Calculations on 90° Shockley partials in GaSb (F-43m, #216) (Burgers vector 1/6⟨112⟩, line along ⟨110⟩, glide plane (111), core structure: glide set, with the double-period reconstruction, dipole array with cores 21 Å apart) with r²SCAN (remark: the same calculation in HSE06 missed its lab check) yield a HOMO position above bulk E_v, both cores considered, bulk bandgap 0.42 eV of 0.07 eV and a lowest unoccupied state above the bulk valence band maximum, over both dislocation cores, for a bulk band gap of 0.42 eV of 0.37 eV.
Calculations on the 60° perfect dislocation in GaP (F-43m, #216) (Burgers vector 1/2⟨110⟩, line along ⟨110⟩, glide plane (111), core structure: glide set, with a 5/7 ring and a single period, dipole array with cores 19 Å apart) with r²SCAN (remark: the same calculation in HSE06 missed its lab check) yield a HOMO position above bulk E_v, both cores considered, bulk bandgap 1.85 eV of 0.22 eV and a lowest unoccupied state above the bulk valence band maximum, over both dislocation cores, for a bulk band gap of 1.85 eV of 1.11 eV.
Calculations on the full screw dislocation in AlSb (F-43m, #216) (Burgers vector 1/2⟨110⟩, line along ⟨110⟩, core structure: glide set, reconstructed with a double period, dipole array with cores 21 Å apart) with HSE06 on r2SCAN geometries (remark: this method missed its lab check) yield a highest occupied level relative to the bulk VBM (bulk band gap 1.79 eV) of 0.20 eV and a lowest unoccupied state above the bulk valence band maximum, for a bulk band gap of 1.79 eV of 1.24 eV.
With r²SCAN, we obtain for the full screw dislocation in Si (Fd-3m, #227) (Burgers vector 1/2⟨110⟩, line along ⟨110⟩, core structure: shuffle set, in the middle of a six-membered ring, dipole array with cores 19 Å apart) (remark: the same calculation in HSE06 missed its lab check) a highest occupied level relative to the bulk VBM (bulk band gap 0.77 eV) of 0.24 eV and a lowest unoccupied state above the bulk valence band maximum, for a bulk band gap of 0.77 eV of 0.45 eV.
With r²SCAN, we obtain for 30° Shockley partials in BP (F-43m, #216) (Burgers vector 1/6⟨112⟩, line along ⟨110⟩, glide plane (111), core structure: shuffle set, without the glide set's core column, dipole array with cores 15 Å apart) (remark: the same calculation in HSE06 missed its lab check) a HOMO position above bulk E_v, both cores considered, bulk bandgap 1.42 eV of 0.38 eV and a lowest unoccupied state above the bulk valence band maximum, over both dislocation cores, for a bulk band gap of 1.42 eV of 0.59 eV.
With r²SCAN, we obtain for the extrinsic Frank partial in AlP (F-43m, #216) ((111) stacking fault bounded by 1/3⟨111⟩ partials running along ⟨110⟩, minimum-energy core found, arrayed dipoles with a core-to-core spacing of 19 Å) (remark: the same calculation in HSE06 missed its lab check) a HOMO position above bulk E_v, both cores considered, bulk bandgap 1.92 eV of 1.14 eV and a lowest unoccupied state above the bulk valence band maximum, over both dislocation cores, for a bulk band gap of 1.92 eV of 1.40 eV.
With HSE06 on r2SCAN geometries, we obtain for the 90° Shockley partial in InP (F-43m) (Burgers vector 1/6⟨112⟩, line along ⟨110⟩, glide plane (111), core structure: glide set, with the double-period reconstruction, dipole array with cores 20 Å apart) (remark: this method missed its lab check) a HOMO position above bulk E_v, both cores considered, bulk bandgap 1.36 eV of 0.51 eV and a lowest unoccupied state above the bulk valence band maximum, over both dislocation cores, for a bulk band gap of 1.36 eV of 1.35 eV.
With dielectric-dependent r2SCAN hybrid on r2SCAN geometries, we obtain for 30° Shockley partials in CdTe (F-43m, #216) (Burgers vector 1/6⟨112⟩, line along ⟨110⟩, glide plane (111), core structure: shuffle set, without the glide set's core column, dipole array with cores 21 Å apart) (remark: the same calculation in HSE06 missed its lab check; the cell has little or no gap, so it may not be converged) a HOMO position above bulk E_v, both cores considered, bulk bandgap 1.82 eV of 0.94 eV and a lowest unoccupied state above the bulk valence band maximum, over both dislocation cores, for a bulk band gap of 1.82 eV of 1.43 eV.